Q: What does RPA@r2SCAN give for RuRhZnSn [F-43m]?
A: The formation energy is -0.39 eV per atom.

Q: What does HSE06 give for intermetallic LaAuZn2Ga [#107] (remark: doubtful: it includes the strain energy of another functional's geometry)?
A: The formation energy is -0.58 eV per atom.

Task: estimate the PET-OMat-S (machine-learned potential) result for intermetallic YFeAl2 [#63].
Answer: formation energy -0.36 eV per atom

Q: What does OFR2 give for intermetallic Ti2Mo [#139]?
A: The formation energy is -0.05 eV per atom.

Q: What does PET-MAD-S 1.6 (machine-learned potential) give for Al3B2P5 [#160]?
A: The formation energy is -0.35 eV per atom.

Q: What does TPSS give for AgHg2InSe4 (silver mercury indium selenide) [#8] (remark: doubtful: it includes the strain energy of another functional's geometry)?
A: The formation energy is -0.26 eV per atom.

Task: estimate the r2SCAN+SOC result for SrLaBiS [R3m].
Answer: formation energy -1.77 eV per atom

Q: What does LAK give for MoGeSi [#22]?
A: The formation energy is -0.07 eV per atom.

Task: estimate the PET-OMat-S (machine-learned potential) result for Ti3Ru3IrRh2Al3 [#44].
Answer: formation energy -0.95 eV per atom

Q: What does PET-OMat-S (machine-learned potential) give for intermetallic Zr5Cr [#123]?
A: The formation energy is 0.10 eV per atom.

Q: What does MACE-MPA-0 (machine-learned potential) give for intermetallic Ta3NbW2Mo2 [#107]?
A: The formation energy is -0.13 eV per atom.

Q: What does PBEsol give for KBiNb2O6 [P4mm]?
A: The formation energy is -2.18 eV per atom.

Q: What does optB88-vdW give for Cu2Sc2STe3 [#5]?
A: The formation energy is -0.94 eV per atom.

Task: estimate the LDA result for Y2TaNbO8 (yttrium tantalum niobium oxide) [#5].
Answer: formation energy -3.64 eV per atom

Q: What does revTPSS give for Hf2SnPbO8 (hafnium tin lead oxide) [#5] (remark: doubtful: it includes the strain energy of another functional's geometry)?
A: The formation energy is -2.35 eV per atom.

Task: estimate the MS-PBEl result for KAlSe2 (potassium aluminum selenide) [#122].
Answer: formation energy -1.16 eV per atom

Task: estimate the LDA result for Na2SrSnBr6 [R3].
Answer: formation energy -1.74 eV per atom

Q: What does optB86b-vdW give for Ti2PtAu [P4/mmm]?
A: The formation energy is -0.63 eV per atom.

Q: What does r²SCAN give for intermetallic ScHfIr2 [#139]?
A: The formation energy is -1.07 eV per atom.

Q: What does LDA give for Ag2SiTeO6 [R3] (remark: doubtful: it includes the strain energy of another functional's geometry)?
A: The formation energy is -1.49 eV per atom.

Q: What does r2SCAN+D4 give for LaBiAl2O6 [R3]?
A: The formation energy is -3.00 eV per atom.

Task: estimate the PBEsol result for intermetallic Ti3AuAl2 [#123].
Answer: formation energy -0.43 eV per atom

Q: What does r2SCAN+rVV10 give for LiH4WNS4 [#82]?
A: The formation energy is -0.66 eV per atom.

Q: What does PBEsol give for Sr2AuO2Br [#166]?
A: The formation energy is -2.09 eV per atom.